compound  symmetry  case  functional  defect formation energy [eV]
Cu2BeGeS4  I-42m  neutral S vacancy, S-rich  DFT (r2SCAN)  2.3
Ba₂La₂Se₅  No. 64  V_La (q = 0) center, La-rich regime  DFT (r2SCAN)  7.9
defect chalcopyrite CdAl₂S₄  No. 82  V_Al (q = 0) center, Al-rich regime  DFT (r2SCAN)  5.9
CuHg₂AlSe₄  No. 82  V_Cu (q = 0) center, Cu-rich regime  DFT (r2SCAN)  0.5
InZr₇N₈  No. 225  V_N (q = 0) center, N-rich regime  DFT (r2SCAN)  2.3
CoMnO3  R-3  neutral O vacancy, O-rich  r2SCAN+U  3.3
NiSnO3  R-3  neutral Ni vacancy, Ni-rich  r2SCAN+U  5.6
Ni2SiO4  Pnma  neutral O vacancy, O-rich  DFT (r2SCAN)  5.2
CsAsSe₃  No. 4  V_Se (q = 0) center, Se-rich regime  r2SCAN+rVV10  0.8
Mg4Au3Ge  P4/mmm  neutral Mg vacancy, Mg-rich  DFT (r2SCAN)  1.1
CdBeSe2  Pna21  neutral Se vacancy, Se-rich  r2SCAN+rVV10  3.2
Zn₅SeS₄  No. 160  V_Zn (q = 0) center, Zn-rich regime  r2SCAN+rVV10  3.3
SrBe2N2  I4/mcm  neutral N vacancy, N-rich  DFT (r2SCAN)  5.0
mullite-type Al₅O₆(BO₃)  -  V_O (q = 0) center, O-rich regime  hybrid DFT (HSE06)  6.4